formula  symmetry  system  functional  remark  result
Ba1 In3 Zn1  I4mm, no. 107  substitutional mercury impurity at the zinc site (HgZn), 1 of 5 replaced  DFT (r2SCAN)  -  density of states within about 0.4 eV of the Fermi level 0.352 states/eV per atom
C2 Hf4 In1 Zn1  P-6m2, no. 187  substitutional germanium impurity at the indium site (GeIn), 1 of 4 replaced  DFT-LDA  -  density of states within about 0.4 eV of the Fermi level 0.484 states/eV per atom
N4 Nb2 V1 Zr1  Pmm2, no. 25  -  TPSS  -  density of states within about 0.4 eV of the Fermi level 0.404 states/eV per atom
Co3PdNi4  Pm  Al substituting for Co (next to 6 Co, 5 Ni and 1 Pd), 1 in 12  DFT (PBEsol)  -  density of states within about 0.4 eV of the Fermi level 1.198 states/eV per atom; spin polarisation near the Fermi level -65.91 %; net spin moment of the cell 29.1 μB; largest spin moment on one atom 1.800 μB
Fe4 Hf1 Pt1  F-43m, no. 216  neutral hafnium-site vacancy (VHf), 24-atom host supercell  MS-B86bl  -  density of states within about 0.4 eV of the Fermi level 0.787 states/eV per atom; spin polarisation near the Fermi level -36.50 %; largest spin moment on one atom 2.562 μB
In2 Se6 Ta3  R32, no. 155  -  DFT (r2SCAN)  -  density of states within about 0.4 eV of the Fermi level 0.305 states/eV per atom
Au1 La2 Sb4  P-4m2, no. 115  -  DFT (r2SCAN)  -  density of states within about 0.4 eV of the Fermi level 0.420 states/eV per atom
Au1 Pt2 Zn7  P3m1, no. 156  substitutional cobalt impurity at the platinum site (CoPt) (8-fold site), 1 of 6 replaced  HISS  -  density of states within about 0.4 eV of the Fermi level 0.270 states/eV per atom
Al8 Ni1 Y2  P4/mmm, no. 123  neutral yttrium-site vacancy (VY), 33-atom host supercell  DFT (PBEsol)  -  density of states within about 0.4 eV of the Fermi level 0.318 states/eV per atom
CaPt3P  I4mm  neutral P vacancy, 25-atom cell  DFT (PBEsol)  -  density of states within about 0.4 eV of the Fermi level 0.380 states/eV per atom
As1 P2 Sb3 Sc6  C2/m, no. 12  neutral antimony-on-phosphorus antisite (SbP), 36-atom host supercell  BEEF-vdW  -  density of states within about 0.4 eV of the Fermi level 0.234 states/eV per atom
Mo1 Ta3 W3  Cm, no. 8  substitutional rhenium impurity at the tungsten site (ReW) (site 1 of 3), 1 of 12 replaced  DFT-LDA  -  density of states within about 0.4 eV of the Fermi level 0.593 states/eV per atom
A15 Ta3Sn  -  -  DFT-LDA  -  density of states within about 0.4 eV of the Fermi level 1.049 states/eV per atom
W2C  Pbcn  V substituting for W, 1 in 16  HISS  -  density of states within about 0.4 eV of the Fermi level 0.369 states/eV per atom
Ca2Mg5As3N2  I4/mmm  Sn substituting for As (12-fold site), 1 in 12  DFT (r2SCAN)  -  density of states within about 0.4 eV of the Fermi level 0.294 states/eV per atom
Ir2 Si3 Ti3  Cmcm, no. 63  substitutional silver impurity at the iridium site (AgIr), 1 of 12 replaced  hybrid DFT (HSE06)  -  density of states within about 0.4 eV of the Fermi level 0.445 states/eV per atom
Ag4 Mg2 Sr1  I4/mmm, no. 139  -  DFT (PBEsol)  -  density of states within about 0.4 eV of the Fermi level 0.365 states/eV per atom
Ba5 Mg2 Sr5  C2/m, no. 12  neutral magnesium-site vacancy (VMg), 36-atom host supercell  mBEEF  -  density of states within about 0.4 eV of the Fermi level 1.336 states/eV per atom
P2 Pd1 W1  P6_3/mmc, no. 194  substitutional carbon impurity at the phosphorus site (CP), 1 of 16 replaced  TM  -  density of states within about 0.4 eV of the Fermi level 0.280 states/eV per atom
Au1 Pt9 V2  P4/mmm, no. 123  substitutional cobalt impurity at the platinum site (Co_{Pt}) (site 4 of 4), 1 of 18 replaced  r²SCAN+rVV10  doubtful: the run may have ended in a false, metastable or unconverged electronic or spin state  density of states within about 0.4 eV of the Fermi level 0.833 states/eV per atom; spin polarisation near the Fermi level 25.91 %; net spin moment of the cell 6.916 μB
Ba1 Ge1 Pd1 Si2  I4mm, no. 107  substitutional indium impurity at the germanium site (InGe), 1 of 5 replaced  DFT (r2SCAN)  -  density of states within about 0.4 eV of the Fermi level 0.327 states/eV per atom
TaGeTe4  -  Bi substituting for Ge in a sheet, 1 in 6  hybrid DFT (HSE06)  doubtful: the cells may differ in a second way, such as a distortion that only some of them made, so their differences needn't come from the stated change  density of states within about 0.4 eV of the Fermi level 0.205 states/eV per atom
Ge6 Ir7 Mn4  Im-3m, no. 229  substitutional rhenium impurity at the manganese site (ReMn), 1 of 8 replaced  DFT (r2SCAN)  not the ground state  density of states within about 0.4 eV of the Fermi level 0.461 states/eV per atom; spin polarisation near the Fermi level 8.82 %; net spin moment of the cell 33.63 μB; largest spin moment on one atom 4.346 μB
Cu1 Ni1 Sb2 Sr2  P-6m2, no. 187  -  DFT (r2SCAN)  doubtful  density of states within about 0.4 eV of the Fermi level 0.423 states/eV per atom